At the DFT (PBEsol) level, blue gold (AuIn2) shows an avg. NN distance rNN of 2.832 Å, a lattice parameter a of 6.540 Å and an In-site bond length averaged over the 4 nearest neighbours of 2.832 Å. Experimentally, AuIn2 (Fm-3m) has a = 6.502 Å (fluorite).

According to DFT (PBEsol), In2AlAs3 (I-4m2) has a formation energy of -0.26 eV per atom.

At the r2SCAN meta-GGA level, ordered MgSe0.75S1.25 (P1) shows an electron band mass of 0.26 m_e.

According to DFT (PBE), ordered K0.8Na0.2Cl (R-3m) (-1.2% equibiaxial strain in (0001)) has a (0001) out-of-plane strain of 1.068 %.